{"formula": "cubic PbTiO3", "sg": "Pm-3m", "case": "relaxed from Pmmm", "xc": "DFT (LDA)", "remark": "doubtful: it includes the strain energy of another functional's geometry", "ΔE relative to P4mm [meV atom⁻¹]": -9.83}
{"formula": "Ca1 O3 Ti1", "sg": "R3m", "xc": "rigid-ion Morse (force field)", "ΔE relative to P4mm [meV atom⁻¹]": 0.00}